{"compound": "InZnAgTe3", "space_group": "I-42d, tetragonal", "system": "temperature: 300", "method": "DFT (PBEsol)", "largest principal value of the PBEsol BTE lattice thermal conductivity tensor at 300 K [W m-1 K-1]": 2.83, "PBEsol-BTE mean phonon thermal conductivity at 300 K neglecting phonon-isotope scattering [W m-1 K-1]": 2.70, "4ph share of the total scattering rate of heat-carrying phonons in a PBEsol phonon BTE calculation at 300 K [%]": 25.6, "Λ_50 (PBEsol phonon BTE, 300 K) [nm]": 132.4, "phonon thermal conductivity in the a direction at 300 K from the BTE with PBEsol force constants [W m-1 K-1]": 2.83, "BTE-calculated LTC parallel to the b axis at 300 K using the PBEsol functional [W m-1 K-1]": 2.83}
{"compound": "hexagonal La2O2S", "space_group": "P-3m1", "system": "temperature: 300", "method": "DFT (PBEsol)", "largest principal value of the PBEsol BTE lattice thermal conductivity tensor at 300 K [W m-1 K-1]": 12.22, "PBEsol-BTE mean phonon thermal conductivity at 300 K neglecting phonon-isotope scattering [W m-1 K-1]": 11.08, "4ph share of the total scattering rate of heat-carrying phonons in a PBEsol phonon BTE calculation at 300 K [%]": 3.7, "Λ_50 (PBEsol phonon BTE, 300 K) [nm]": 74.3, "phonon thermal conductivity in the a direction at 300 K from the BTE with PBEsol force constants [W m-1 K-1]": 12.22, "BTE-calculated LTC parallel to the b axis at 300 K using the PBEsol functional [W m-1 K-1]": 12.22, "experiment": "thermal conductivity = 0.05 W/(cm K) (hexagonal, single crystal)"}
{"compound": "BeHgTe2", "space_group": "I-42d, tetragonal", "system": "temperature: 300", "method": "DFT (PBEsol)", "largest principal value of the PBEsol BTE lattice thermal conductivity tensor at 300 K [W m-1 K-1]": 2.32, "PBEsol-BTE mean phonon thermal conductivity at 300 K neglecting phonon-isotope scattering [W m-1 K-1]": 2.23, "4ph share of the total scattering rate of heat-carrying phonons in a PBEsol phonon BTE calculation at 300 K [%]": 23.5, "Λ_50 (PBEsol phonon BTE, 300 K) [nm]": 146.0, "phonon thermal conductivity in the a direction at 300 K from the BTE with PBEsol force constants [W m-1 K-1]": 2.32, "BTE-calculated LTC parallel to the b axis at 300 K using the PBEsol functional [W m-1 K-1]": 2.32}
{"compound": "Sc3AlO6", "space_group": "R-3", "system": "temperature: 300", "method": "DFT (PBEsol)", "largest principal value of the PBEsol BTE lattice thermal conductivity tensor at 300 K [W m-1 K-1]": 17.21, "PBEsol-BTE mean phonon thermal conductivity at 300 K neglecting phonon-isotope scattering [W m-1 K-1]": 16.43, "4ph share of the total scattering rate of heat-carrying phonons in a PBEsol phonon BTE calculation at 300 K [%]": 2.5, "Λ_50 (PBEsol phonon BTE, 300 K) [nm]": 56.6, "phonon thermal conductivity in the a direction at 300 K from the BTE with PBEsol force constants [W m-1 K-1]": 17.21, "BTE-calculated LTC parallel to the b axis at 300 K using the PBEsol functional [W m-1 K-1]": 17.21}
{"compound": "CdHgS2", "space_group": "Pna2_1, orthorhombic", "system": "temperature: 300", "method": "DFT (PBEsol)", "largest principal value of the PBEsol BTE lattice thermal conductivity tensor at 300 K [W m-1 K-1]": 1.43, "PBEsol-BTE mean phonon thermal conductivity at 300 K neglecting phonon-isotope scattering [W m-1 K-1]": 1.40, "4ph share of the total scattering rate of heat-carrying phonons in a PBEsol phonon BTE calculation at 300 K [%]": 33.5, "Λ_50 (PBEsol phonon BTE, 300 K) [nm]": 41.4, "phonon thermal conductivity in the a direction at 300 K from the BTE with PBEsol force constants [W m-1 K-1]": 1.43, "BTE-calculated LTC parallel to the b axis at 300 K using the PBEsol functional [W m-1 K-1]": 1.33}
{"compound": "Sc7Ru2Te2", "space_group": "Imm2", "system": "temperature: 300", "method": "DFT (PBEsol)", "remark": "without scattering by electrons; metallic, and in good metals electrons carry most of the heat; the lattice part leaves out scattering by electrons, so may be too high", "largest principal value of the PBEsol BTE lattice thermal conductivity tensor at 300 K [W m-1 K-1]": 2.33, "PBEsol-BTE mean phonon thermal conductivity at 300 K neglecting phonon-isotope scattering [W m-1 K-1]": 2.08, "phonon thermal conductivity in the a direction at 300 K from the BTE with PBEsol force constants [W m-1 K-1]": 2.33, "BTE-calculated LTC parallel to the b axis at 300 K using the PBEsol functional [W m-1 K-1]": 2.04, "PBEsol phonon thermal conductivity in the c direction at 300 K from the Boltzmann transport equation [W m-1 K-1]": 1.85}
{"compound": "Ga2Sc4O", "space_group": "Fd-3m, cubic", "system": "temperature: 300, grain: 20", "method": "DFT (PBEsol)", "remark": "without scattering by electrons; metallic, and in good metals electrons carry most of the heat; the lattice part leaves out scattering by electrons, so may be too high", "largest principal value of the PBEsol BTE lattice thermal conductivity tensor at 300 K [W m-1 K-1]": 2.27, "PBEsol-BTE mean phonon thermal conductivity at 300 K neglecting phonon-isotope scattering [W m-1 K-1]": 2.27, "phonon thermal conductivity in the a direction at 300 K from the BTE with PBEsol force constants [W m-1 K-1]": 2.27, "BTE-calculated LTC parallel to the b axis at 300 K using the PBEsol functional [W m-1 K-1]": 2.27, "PBEsol phonon thermal conductivity in the c direction at 300 K from the Boltzmann transport equation [W m-1 K-1]": 2.27}
{"compound": "B4 zinc oxide", "system": "temperature: 300", "method": "DFT (PBEsol)", "largest principal value of the PBEsol BTE lattice thermal conductivity tensor at 300 K [W m-1 K-1]": 50.10, "PBEsol-BTE mean phonon thermal conductivity at 300 K neglecting phonon-isotope scattering [W m-1 K-1]": 50.73, "4ph share of the total scattering rate of heat-carrying phonons in a PBEsol phonon BTE calculation at 300 K [%]": 16.1, "Λ_50 (PBEsol phonon BTE, 300 K) [nm]": 125.9, "phonon thermal conductivity in the a direction at 300 K from the BTE with PBEsol force constants [W m-1 K-1]": 43.77, "BTE-calculated LTC parallel to the b axis at 300 K using the PBEsol functional [W m-1 K-1]": 43.77, "experiment": "thermal conductivity = 60 W/(m K) (wurtzite, in the basal plane)"}
{"compound": "CuPt-ordered Ga2AsP", "space_group": "R3m", "system": "temperature: 300", "method": "DFT (PBEsol)", "largest principal value of the PBEsol BTE lattice thermal conductivity tensor at 300 K [W m-1 K-1]": 37.33, "PBEsol-BTE mean phonon thermal conductivity at 300 K neglecting phonon-isotope scattering [W m-1 K-1]": 37.03, "4ph share of the total scattering rate of heat-carrying phonons in a PBEsol phonon BTE calculation at 300 K [%]": 10.0, "Λ_50 (PBEsol phonon BTE, 300 K) [nm]": 343.8, "phonon thermal conductivity in the a direction at 300 K from the BTE with PBEsol force constants [W m-1 K-1]": 37.33, "BTE-calculated LTC parallel to the b axis at 300 K using the PBEsol functional [W m-1 K-1]": 37.33, "experiment": "GaP0.5As0.5 (alloy, F-43m): thermal conductivity = 0.14 W/(cm K) (polycrystal, 273 K, Te-, Se- or Si-doped, n = 2-4e18 cm-3)"}
{"compound": "cotunnite-type titanium dioxide", "system": "temperature: 300", "method": "DFT (PBEsol)", "largest principal value of the PBEsol BTE lattice thermal conductivity tensor at 300 K [W m-1 K-1]": 6.76, "PBEsol-BTE mean phonon thermal conductivity at 300 K neglecting phonon-isotope scattering [W m-1 K-1]": 5.96, "4ph share of the total scattering rate of heat-carrying phonons in a PBEsol phonon BTE calculation at 300 K [%]": 13.0, "Λ_50 (PBEsol phonon BTE, 300 K) [nm]": 4.0, "phonon thermal conductivity in the a direction at 300 K from the BTE with PBEsol force constants [W m-1 K-1]": 6.76, "BTE-calculated LTC parallel to the b axis at 300 K using the PBEsol functional [W m-1 K-1]": 6.34, "experiment": "TiO2 (tetragonal): thermal conductivity = 8.4 W/(m K) (single crystal, in the basal plane, 298 K)"}
{"compound": "Al6Sr4O12Te", "space_group": "I-43m, cubic", "system": "temperature: 300", "method": "DFT (PBEsol)", "largest principal value of the PBEsol BTE lattice thermal conductivity tensor at 300 K [W m-1 K-1]": 1.42, "PBEsol-BTE mean phonon thermal conductivity at 300 K neglecting phonon-isotope scattering [W m-1 K-1]": 1.43, "4ph share of the total scattering rate of heat-carrying phonons in a PBEsol phonon BTE calculation at 300 K [%]": 19.8, "Λ_50 (PBEsol phonon BTE, 300 K) [nm]": 2.0, "phonon thermal conductivity in the a direction at 300 K from the BTE with PBEsol force constants [W m-1 K-1]": 1.42, "BTE-calculated LTC parallel to the b axis at 300 K using the PBEsol functional [W m-1 K-1]": 1.42}
{"compound": "AlInAg2Se2S2", "space_group": "C2, monoclinic", "system": "temperature: 300", "method": "DFT (PBEsol)", "largest principal value of the PBEsol BTE lattice thermal conductivity tensor at 300 K [W m-1 K-1]": 0.69, "PBEsol-BTE mean phonon thermal conductivity at 300 K neglecting phonon-isotope scattering [W m-1 K-1]": 0.56, "4ph share of the total scattering rate of heat-carrying phonons in a PBEsol phonon BTE calculation at 300 K [%]": 32.2, "Λ_50 (PBEsol phonon BTE, 300 K) [nm]": 6.1, "phonon thermal conductivity in the a direction at 300 K from the BTE with PBEsol force constants [W m-1 K-1]": 0.57, "BTE-calculated LTC parallel to the b axis at 300 K using the PBEsol functional [W m-1 K-1]": 0.47}
{"compound": "YAgTe2", "space_group": "P-421m", "system": "temperature: 300", "method": "DFT (PBEsol)", "largest principal value of the PBEsol BTE lattice thermal conductivity tensor at 300 K [W m-1 K-1]": 1.25, "PBEsol-BTE mean phonon thermal conductivity at 300 K neglecting phonon-isotope scattering [W m-1 K-1]": 1.24, "4ph share of the total scattering rate of heat-carrying phonons in a PBEsol phonon BTE calculation at 300 K [%]": 11.7, "Λ_50 (PBEsol phonon BTE, 300 K) [nm]": 19.2, "phonon thermal conductivity in the a direction at 300 K from the BTE with PBEsol force constants [W m-1 K-1]": 1.23, "BTE-calculated LTC parallel to the b axis at 300 K using the PBEsol functional [W m-1 K-1]": 1.23}
{"compound": "Sr3Se2S", "space_group": "Cc, monoclinic", "system": "temperature: 300, grain: 20", "method": "DFT (PBEsol)", "largest principal value of the PBEsol BTE lattice thermal conductivity tensor at 300 K [W m-1 K-1]": 2.49, "PBEsol-BTE mean phonon thermal conductivity at 300 K neglecting phonon-isotope scattering [W m-1 K-1]": 2.37, "4ph share of the total scattering rate of heat-carrying phonons in a PBEsol phonon BTE calculation at 300 K [%]": 10.0, "Λ_50 (PBEsol phonon BTE, 300 K) [nm]": 11.1, "phonon thermal conductivity in the a direction at 300 K from the BTE with PBEsol force constants [W m-1 K-1]": 2.39, "BTE-calculated LTC parallel to the b axis at 300 K using the PBEsol functional [W m-1 K-1]": 2.19}
{"compound": "SnBeP2", "space_group": "I-42d, tetragonal", "system": "temperature: 300", "method": "DFT (PBEsol)", "largest principal value of the PBEsol BTE lattice thermal conductivity tensor at 300 K [W m-1 K-1]": 32.12, "PBEsol-BTE mean phonon thermal conductivity at 300 K neglecting phonon-isotope scattering [W m-1 K-1]": 35.63, "4ph share of the total scattering rate of heat-carrying phonons in a PBEsol phonon BTE calculation at 300 K [%]": 7.0, "Λ_50 (PBEsol phonon BTE, 300 K) [nm]": 434.3, "phonon thermal conductivity in the a direction at 300 K from the BTE with PBEsol force constants [W m-1 K-1]": 32.12, "BTE-calculated LTC parallel to the b axis at 300 K using the PBEsol functional [W m-1 K-1]": 32.12}
{"compound": "BaTeS3", "space_group": "Pnma, orthorhombic", "system": "temperature: 300", "method": "DFT (PBEsol)", "largest principal value of the PBEsol BTE lattice thermal conductivity tensor at 300 K [W m-1 K-1]": 0.76, "PBEsol-BTE mean phonon thermal conductivity at 300 K neglecting phonon-isotope scattering [W m-1 K-1]": 0.63, "4ph share of the total scattering rate of heat-carrying phonons in a PBEsol phonon BTE calculation at 300 K [%]": 20.1, "Λ_50 (PBEsol phonon BTE, 300 K) [nm]": 3.4, "phonon thermal conductivity in the a direction at 300 K from the BTE with PBEsol force constants [W m-1 K-1]": 0.76, "BTE-calculated LTC parallel to the b axis at 300 K using the PBEsol functional [W m-1 K-1]": 0.56}